DFT results

amorphous form of Ga2O3, O atom (bonded to 3 Ga; 2.85 Å from the defect) at an O vacancy (charge +2; the missing O was bonded to 3 Ga; nearest metals Ga at 2.0 Å, Ga at 2.1 Å, Ga at 2.7 Å, Ga at 3.0 Å and Ga at 3.0 Å) by DFT (r2SCAN) (remark: such values missed their lab check; a learned potential made the glass) → NQCC C_Q for ¹⁷O 4.05 MHz, quadrupole asymmetry parameter η 0.41
amorphous In-Ga-Zn-O (In:Ga:Zn = 1:1:4), O atom (bonded to 1 Ga and 3 Zn; 2.81 Å from the defect) at interstitial H (charge -1; as H on metal; nearest metals Zn at 1.7 Å, Zn at 1.8 Å, Zn at 2.2 Å, Zn at 2.7 Å and Zn at 2.9 Å) by HSE06 on r²SCAN geometries (remark: such values missed their lab check; a learned potential made the glass; usually not the lowest form at this charge) → NQCC C_Q for ¹⁷O -1.48 MHz
amorphous In-Ga-Zn oxide (In:Ga:Zn = 1:3:2), O atom (bonded to 1 In, 2 Ga and 1 Zn; 3.46 Å from the defect) at interstitial H (charge +1; as a hydroxyl; nearest metals Zn at 2.4 Å, Ga at 2.4 Å, In at 2.7 Å, Zn at 3.1 Å and In at 3.1 Å) by HSE06 on r²SCAN geometries (remark: such values missed their lab check; a learned potential made the glass) → NQCC C_Q for ¹⁷O 1.77 MHz
a-InGaZnO4 obtained at a quenching rate of 270 K ps⁻¹, O atom (bonded to 2 In and 1 Ga at 1.81 to 2.18 Å), quenched sample no. 8, free of defects by DFT (r2SCAN) (remark: such values missed their lab check; a learned potential made the glass) → NQCC C_Q for ¹⁷O 4.91 MHz, quadrupole asymmetry parameter η 0.04
amorphous In-Ga-Zn-O (In:Ga:Zn = 1:4:1), O atom (bonded to 2 Ga and 1 Zn; 2.76 Å from the defect) at an O vacancy (charge +2; the missing O was bonded to 1 In and 2 Ga; nearest metals Ga at 2.4 Å, In at 2.5 Å, Ga at 2.9 Å, Ga at 2.9 Å and Ga at 3.3 Å) by DFT (r2SCAN) (remark: such values missed their lab check; a learned potential made the glass; the sign means little, as η is near 1) → NQCC C_Q for ¹⁷O -4.79 MHz, quadrupole asymmetry parameter η 0.90
amorphous In-Ga-Zn oxide (In:Ga:Zn = 5:1:6), O atom (bonded to 1 In, 1 Ga and 2 Zn; 2.98 Å from the defect) at interstitial H (charge -1; as H on metal; nearest metals Zn at 1.7 Å, In at 2.0 Å, In at 2.6 Å, Zn at 3.0 Å and Ga at 3.1 Å) by DFT (r2SCAN) (remark: such values missed their lab check; a learned potential made the glass; usually not the lowest form at this charge) → NQCC C_Q for ¹⁷O 3.76 MHz, quadrupole asymmetry parameter η 0.62
amorphous In-Ga-Zn-O (In:Ga:Zn = 1:2:1), O atom (bonded to 1 In and 2 Ga; 3.92 Å from the defect) at interstitial H (charge +1; as a hydroxyl; nearest metals Ga at 2.5 Å, In at 2.7 Å, Zn at 2.7 Å, In at 2.9 Å and Ga at 2.9 Å) by LAK on r²SCAN geometries (remark: such values missed their lab check; a learned potential made the glass) → NQCC C_Q for ¹⁷O 5.45 MHz
amorphous In-Ga mixed oxide with a molar In-to-Ga ratio of 3:1, O atom (bonded to 3 In and 1 Ga; to 4 In without the defect; 3.00 Å from the defect) at an O vacancy holding one H (charge -1; as H on metal; the missing O was bonded to 3 In and 1 Ga; nearest metals In at 2.0 Å, Ga at 2.1 Å, In at 2.5 Å, In at 3.3 Å and In at 3.6 Å) by LAK on r²SCAN geometries (remark: such values missed their lab check; a learned potential made the glass; it may ionize in a larger cell; metals trap two of the electrons, and in HSE06 such forms are almost never as stable as charge +1; includes a lasting rearrangement of the glass) → NQCC C_Q for ¹⁷O 2.29 MHz